When Bi replacing Pb (BiPb) (site 3 of 3) in Sn2Pb3S4Se (C2) (1 in 15) is calculated with r²SCAN+SOC (remark: doubtful: it includes the strain energy of another functional's geometry), the substitution energy E_sub is 0.92 eV.

We ran r²SCAN on Cu replacing Ni (CuNi) in In3Ni2 (P-3m1) (1 in 12) and found that its substitution energy E_sub is 0.36 eV.

When Zn replacing Ga (ZnGa) (site 1 of 4) in AlGa2NP2 (Cm) (1 in 12) is calculated with PET-MAD-S 1.6 (machine-learned potential), the substitution energy E_sub is 0.29 eV.

When Mn substituting for Ru in Ru2Cl5I (Amm2) (1 in 8) is calculated with r²SCAN+rVV10, the substitution energy E_sub is -2.24 eV.

We ran r²SCAN on Ge replacing Sn (GeSn) in SnPtRuSc (I-4m2) (1 in 8) and found that its substitution energy E_sub is 0.27 eV.

When Sb replacing As (SbAs) in Sc4AsTe3 (Cmmm) (1 in 4) is calculated with optPBE-vdW, the substitution energy E_sub is 1.02 eV.

We ran r²SCAN on Be replacing Zn (BeZn) in B4 ZnO (1 in 18) and found that its substitution energy E_sub is -2.13 eV.

We ran rVV10 on K replacing La (KLa) in InCu4La (F-43m) (1 in 4) (remark: doubtful: it includes the strain energy of another functional's geometry) and found that its substitution energy E_sub is 2.19 eV.

We ran SCAN on Sb substituting for Mg in SrMg2H6 (P4/mmm) (1 in 8) (remark: doubtful: it includes the strain energy of another functional's geometry) and found that its substitution energy E_sub is 3.93 eV.

We ran HSE on Ag substituting for Zn in Y6RhZn (C2/m) (1 in 4) and found that its substitution energy E_sub is 0.25 eV.

We ran PET-OMAD-S (machine-learned potential) on Ca replacing Sr (CaSr) in AlGa2Pt4Sr (R-3m) (1 in 4) and found that its substitution energy E_sub is -0.01 eV.

We ran GGA-PBEsol on Pb substituting for Mg in Sr2MgAg (Fm-3m) (1 in 8) and found that its substitution energy E_sub is -1.39 eV.

We ran SOGGA on Li replacing Cu (LiCu) in L12 Cu3Pt (1 in 24) and found that its substitution energy E_sub is -0.37 eV.

We ran LDA on Cu replacing Ga (CuGa) in wurtzite GaP (P63mc) (1 in 18) (remark: doubtful: it includes the strain energy of another functional's geometry) and found that its substitution energy E_sub is 1.66 eV.

We ran GGA-PBEsol on Zr replacing Ti (ZrTi) (6-fold site) in Ni4Ti3Si4 (C2/m) (1 in 9) and found that its substitution energy E_sub is -0.68 eV.

When Te replacing Sb (TeSb) (site 4 of 4) in Al2Ga5Sb7 (I-4m2) (1 in 14) is calculated with GGA-PBEsol (remark: doubtful), the substitution energy E_sub is 0.33 eV.